Computed values

1. La2Rh4SbSn3 (P-4m2): r²SCAN density of states at the Fermi energy 0.55 per eV per atom
2. I5MnSrTl (C2/c): r²SCAN+U+rVV10 formation energy per atom -1.16 eV atom⁻¹